Simulation summary

freestanding ZrO2 membrane with (111) faces and 3 cation layers, derived from the monoclinic P21/c polymorph, adsorbate-free by r2SCAN+rVV10 (remark: not checked against measurements) => layer-averaged cation Bader charge (cation layer 1 from the surface, mean of top and bottom) 2.63 e, layer-averaged cation Bader charge (cation layer 2 from the surface, mean of top and bottom) 2.67 e
free-standing (112) slab of tetragonal (P42/nmc) Hf0.5Zr0.5O2 with 8 cation layers, indexing cell: 3.6 × 3.6 × 5.2 Å, cation order: alternating Hf/Zr planes, biaxial strain: +3%, adsorbates: none by r2SCAN+rVV10 (remark: not checked against measurements; it may have no barrier to the lower form; only metastable) => layer-averaged cation Bader charge (cation layer 1 from the surface, mean of top and bottom) 2.58 e, layer-averaged cation Bader charge (cation layer 2 from the surface, mean of top and bottom) 2.63 e, layer-averaged cation Bader charge (cation layer 3 from the surface, mean of top and bottom) 2.68 e, layer-averaged cation Bader charge (cation layer 4 from the surface, mean of top and bottom) 2.68 e